Simulation summary

1. a free-standing (011) film of 8 cation layers cut from polar orthorhombic (Pca21) Hf0.5Zr0.5O2, polar axis c, Hf and Zr in alternate planes, bare, faces named by its polarization as cut: r2SCAN on r2SCAN+rVV10 geometries (remark: not checked against measurements) bulk energy of the parent phase with respect to monoclinic P21/c bulk 54.6 meV per cation
2. Pca2_1 ZrO2 (111) slab in vacuum (2 cation layers), [001] polar axis, fluorine replacing oxygen 2 for 1, 4 O replaced per 46 Å² on each face, face polarity from the unrelaxed cut: HSE06 on r2SCAN+rVV10 geometries (remark: not checked against measurements) bulk energy of the parent phase with respect to monoclinic P21/c bulk 62.7 meV per cation
3. substrate-free ultrathin HfO2 film (polar orthorhombic Pmn21 parent phase, (100) orientation, 3 cation layers), indices in the a, b, c = 3.4, 5.1, 3.8 Å setting, adsorbate-free: r2SCAN+rVV10 (remark: not checked against measurements) bulk energy of the parent phase with respect to monoclinic P21/c bulk 109.9 meV per cation